DFT results

* a-InGaZnO (In:Ga:Zn = 1:3:2), O atom (bonded to 1 Ga and 2 Zn; 3.04 Å from the defect) at an O vacancy holding one H (charge -1; as H on metal; the missing O was bonded to 2 Ga and 1 Zn; nearest metals Zn at 1.2 Å, Ga at 1.8 Å, Ga at 2.2 Å, Zn at 3.1 Å and Zn at 3.6 Å): LAK on r2SCAN geometries (remark: such values missed their lab check; a learned potential made the glass; metals trap two of the electrons, and in HSE06 such forms are almost never as stable as charge +1; includes a lasting rearrangement of the glass) ¹⁷O quadrupolar coupling constant C_Q 3.93 MHz
* underdense amorphous InGaZnO4 of density 5.53 g/cm³, O atom (bonded to 1 In, 1 Ga and 1 Zn at 1.84 to 2.04 Å), sample 8, generated by quenching, no defect introduced: HSE06 on r2SCAN geometries (remark: such values missed their lab check; a learned potential made the glass) ¹⁷O quadrupolar coupling constant C_Q 5.70 MHz
* a-InGaZnO (In:Ga:Zn = 3:1:1), O atom (bonded to 3 In; 3.40 Å from the defect) at interstitial H (charge -1; as H on metal; nearest metals In at 1.8 Å, Ga at 1.8 Å, In at 3.1 Å, Ga at 3.1 Å and In at 3.4 Å): HSE06 on r2SCAN geometries (remark: such values missed their lab check; a learned potential made the glass; usually not the lowest form at this charge) ¹⁷O quadrupolar coupling constant C_Q 5.86 MHz
* amorphous In-Ga-Zn oxide (In:Ga:Zn = 4:1:1), O atom (neighbours Ga at 1.96 Å (which has 5 O), In at 2.19 Å (6 O), In at 2.19 Å (5 O), In at 2.32 Å (7 O); 3.99 Å from the defect) at an O vacancy holding one H (charge -1; as H on metal; the missing O was bonded to 3 In and 1 Zn; nearest metals Ga at 1.7 Å, In at 1.7 Å, In at 2.5 Å, In at 2.9 Å and Zn at 3.2 Å): DFT (r2SCAN) (remark: such values missed their lab check; a learned potential made the glass; metals trap two of the electrons, and in HSE06 such forms are almost never as stable as charge +1; the sign means little, as η is near 1) ¹⁷O quadrupolar coupling constant C_Q -2.38 MHz, EFG asymmetry parameter η 0.84
* indium gallium oxide (amorphous, 3 In per 1 Ga), O atom (bonded to 3 In and 1 Ga; 2.61 Å from the defect) at an O vacancy holding one H (charge -1; as H on metal; the missing O was bonded to 3 In and 1 Ga; nearest metals Ga at 1.3 Å, In at 1.7 Å, In at 2.6 Å, In at 2.6 Å and In at 3.7 Å): DFT (r2SCAN) (remark: such values missed their lab check; a learned potential made the glass; metals trap two of the electrons, and in HSE06 such forms are almost never as stable as charge +1) ¹⁷O quadrupolar coupling constant C_Q 2.73 MHz, EFG asymmetry parameter η 0.62
* a-InGaZnO (In:Ga:Zn = 3:2:1), O atom (bonded to 3 Ga; 2.90 Å from the defect) at an O vacancy (charge +2; the missing O was bonded to 2 In and 1 Ga; nearest metals In at 2.0 Å, In at 2.4 Å, Ga at 2.6 Å, Ga at 3.0 Å and Ga at 3.4 Å): DFT (r2SCAN) (remark: such values missed their lab check; a learned potential made the glass) ¹⁷O quadrupolar coupling constant C_Q 4.41 MHz, EFG asymmetry parameter η 0.37
* indium gallium oxide (amorphous, 1 In per 5 Ga), O atom (bonded to 3 Ga; 2.38 Å from the defect) at interstitial H (charge -1; as H on metal; nearest metals Ga at 1.5 Å, Ga at 2.8 Å, Ga at 3.1 Å, Ga at 3.3 Å and In at 3.4 Å): HSE06 on r2SCAN geometries (remark: such values missed their lab check; a learned potential made the glass; usually not the lowest form at this charge) ¹⁷O quadrupolar coupling constant C_Q 6.29 MHz
* a-InGaZnO (In:Ga:Zn = 4:2:3), O atom (bonded to 2 In, 1 Ga and 1 Zn; 2.93 Å from the defect) at an O vacancy holding two H (charge 0; as two H on metals; the missing O was bonded to 3 In; nearest metals In at 1.9 Å, In at 2.2 Å, In at 2.3 Å, Zn at 2.9 Å and Zn at 3.2 Å): LAK on r2SCAN geometries (remark: such values missed their lab check; a learned potential made the glass) ¹⁷O quadrupolar coupling constant C_Q 2.43 MHz
* indium zinc oxide (amorphous, 1 In per 1 Zn), O atom (bonded to 4 In at 2.17 to 2.32 Å), sample 2, generated by quenching, no defect introduced: DFT (r2SCAN) (remark: such values missed their lab check; a learned potential made the glass) ¹⁷O quadrupolar coupling constant C_Q -0.75 MHz, EFG asymmetry parameter η 0.57
* amorphous In2O3, O atom (bonded to 3 In; 3.35 Å from the defect) at an O vacancy holding one H (charge +1; as H on metal; the missing O was bonded to 4 In; nearest metals In at 2.2 Å, In at 2.2 Å, In at 2.4 Å, In at 2.6 Å and In at 3.6 Å): LAK on r2SCAN geometries (remark: such values missed their lab check; a learned potential made the glass; includes a lasting rearrangement of the glass) ¹⁷O quadrupolar coupling constant C_Q 3.49 MHz
* amorphous Ga-Zn oxide (Ga:Zn = 5:1), O atom (bonded to 2 Ga and 1 Zn; 2.18 Å from the defect) at an O vacancy (charge +2; the missing O was bonded to 3 Ga and 1 Zn; nearest metals Ga at 2.1 Å, Ga at 2.3 Å, Ga at 2.8 Å, Zn at 2.9 Å and Ga at 3.1 Å): DFT (r2SCAN) (remark: such values missed their lab check; a learned potential made the glass; includes a lasting rearrangement of the glass) ¹⁷O quadrupolar coupling constant C_Q 4.51 MHz, EFG asymmetry parameter η 0.47
* indium zinc oxide (amorphous, 1 In per 2 Zn), O atom (bonded to 3 Zn; to 1 In and 3 Zn without the defect; 3.00 Å from the defect) at an O vacancy holding one H (charge -1; as H on metal; the missing O was bonded to 1 In and 2 Zn; nearest metals Zn at 1.8 Å, Zn at 2.0 Å, In at 2.2 Å, In at 3.2 Å and Zn at 3.3 Å): LAK on r2SCAN geometries (remark: such values missed their lab check; a learned potential made the glass; it may ionize in a larger cell; metals trap two of the electrons, and in HSE06 such forms are almost never as stable as charge +1) ¹⁷O quadrupolar coupling constant C_Q 3.74 MHz
* indium zinc oxide (amorphous, 5 In per 1 Zn), O atom (bonded to 3 In; 3.25 Å from the defect) at an O vacancy holding one H (charge -1; as H on metal; the missing O was bonded to 3 In; nearest metals In at 1.9 Å, In at 2.0 Å, In at 2.4 Å, In at 2.7 Å and Zn at 4.0 Å): LAK on r2SCAN geometries (remark: such values missed their lab check; a learned potential made the glass; the structure isn't a minimum in HSE06; it may ionize in a larger cell; metals trap two of the electrons, and in HSE06 such forms are almost never as stable as charge +1) ¹⁷O quadrupolar coupling constant C_Q 4.63 MHz
* a-InGaZnO (In:Ga:Zn = 5:1:6), O atom (bonded to 2 In and 1 Ga; 3.42 Å from the defect) at interstitial H (charge +1; as a hydroxyl; nearest metals Zn at 2.4 Å, Zn at 2.6 Å, In at 2.7 Å, In at 2.9 Å and Zn at 3.0 Å): HSE06 on r2SCAN geometries (remark: such values missed their lab check; a learned potential made the glass) ¹⁷O quadrupolar coupling constant C_Q 5.33 MHz
* a-InGaZnO (In:Ga:Zn = 2:1:1), O atom (bonded to 4 In at 2.08 to 2.26 Å), sample 3, generated by quenching, no defect introduced: DFT (r2SCAN) (remark: such values missed their lab check; a learned potential made the glass; the sign means little, as η is near 1) ¹⁷O quadrupolar coupling constant C_Q 2.28 MHz, EFG asymmetry parameter η 0.98
* gallium zinc oxide (amorphous, 1 Ga per 2 Zn), O atom (bonded to 1 Ga and 3 Zn at 1.84 to 2.30 Å), sample 2, generated by quenching, no defect introduced: LAK on r2SCAN geometries (remark: such values missed their lab check; a learned potential made the glass) ¹⁷O quadrupolar coupling constant C_Q -2.53 MHz
* glassy Ga2O3, O atom (bonded to 3 Ga; 2.38 Å from the defect) at interstitial H (charge -1; as H on metal; nearest metals Ga at 1.5 Å, Ga at 2.9 Å, Ga at 2.9 Å, Ga at 3.0 Å and Ga at 3.0 Å): LAK on r2SCAN geometries (remark: such values missed their lab check; a learned potential made the glass; usually not the lowest form at this charge; includes a lasting rearrangement of the glass) ¹⁷O quadrupolar coupling constant C_Q 6.15 MHz
* amorphous In-Ga oxide (In:Ga = 2:1), O atom (bonded to 2 In and 2 Ga; 2.80 Å from the defect) at an O vacancy holding one H (charge +1; as H on metal; the missing O was bonded to 1 In and 2 Ga; nearest metals Ga at 2.1 Å, Ga at 2.5 Å, In at 3.1 Å, Ga at 3.2 Å and Ga at 3.6 Å): HSE06 on r2SCAN geometries (remark: such values missed their lab check; a learned potential made the glass) ¹⁷O quadrupolar coupling constant C_Q -1.63 MHz
* a-InGaZnO (In:Ga:Zn = 2:2:1), O atom (bonded to 2 In and 1 Ga; 3.88 Å from the defect) at interstitial H (charge -1; as a hydroxyl; nearest metals Zn at 2.4 Å, Ga at 2.5 Å, In at 2.5 Å, In at 3.0 Å and Ga at 3.2 Å): HSE06 on r2SCAN geometries (remark: such values missed their lab check; a learned potential made the glass; it may ionize in a larger cell; metals trap two of the electrons, and in HSE06 such forms are almost never as stable as charge +1) ¹⁷O quadrupolar coupling constant C_Q 5.03 MHz
* gallium zinc oxide (amorphous, 1 Ga per 5 Zn), O atom (bonded to 1 Ga and 2 Zn; to 1 Ga and 3 Zn without the defect; 3.17 Å from the defect) at interstitial H (charge +1; as a hydroxyl; nearest metals Zn at 2.6 Å, Zn at 2.7 Å, Zn at 2.8 Å, Zn at 3.0 Å and Zn at 3.0 Å): LAK on r2SCAN geometries (remark: such values missed their lab check; a learned potential made the glass; includes a lasting rearrangement of the glass) ¹⁷O quadrupolar coupling constant C_Q 4.60 MHz
* a-InGaZnO (In:Ga:Zn = 1:2:1), O atom (bonded to 1 In, 2 Ga and 1 Zn at 1.85 to 2.42 Å), sample 4, generated by quenching, no defect introduced: LAK on r2SCAN geometries (remark: such values missed their lab check; a learned potential made the glass) ¹⁷O quadrupolar coupling constant C_Q -3.29 MHz
* gallium zinc oxide (amorphous, 1 Ga per 1 Zn), O atom (bonded to 1 Ga and 3 Zn; 2.98 Å from the defect) at interstitial H (charge -1; as H on metal; nearest metals Zn at 1.6 Å, Ga at 2.6 Å, Zn at 2.6 Å, Zn at 3.0 Å and Ga at 3.1 Å): LAK on r2SCAN geometries (remark: such values missed their lab check; a learned potential made the glass; usually not the lowest form at this charge) ¹⁷O quadrupolar coupling constant C_Q -2.04 MHz
* a-InGaZnO (In:Ga:Zn = 3:1:2), O atom (bonded to 2 In, 1 Ga and 1 Zn; 3.30 Å from the defect) at an O vacancy holding one H (charge -1; as H on metal; the missing O was bonded to 3 In and 1 Zn; nearest metals In at 1.7 Å, In at 2.1 Å, In at 2.5 Å, In at 2.7 Å and Zn at 3.7 Å): DFT (r2SCAN) (remark: such values missed their lab check; a learned potential made the glass; it may ionize in a larger cell; metals trap two of the electrons, and in HSE06 such forms are almost never as stable as charge +1) ¹⁷O quadrupolar coupling constant C_Q 3.18 MHz, EFG asymmetry parameter η 0.63
* a-InGaZnO (In:Ga:Zn = 1:1:4), O atom (bonded to 1 In, 1 Ga and 1 Zn at 1.86 to 2.06 Å), sample 1, generated by quenching, no defect introduced: DFT (r2SCAN) (remark: such values missed their lab check; a learned potential made the glass) ¹⁷O quadrupolar coupling constant C_Q 5.38 MHz, EFG asymmetry parameter η 0.20